compound	space group	case	functional	density of states within about 0.2 eV of the Fermi energy [states/eV per atom]	E_strain [meV per atom]	σ_uniaxial (tensile > 0) [GPa]
Mo2NiSi2	C2/m	+2% [001] uniaxial strain, lateral dimensions fixed	PBEsol	0.577	5.440	6.746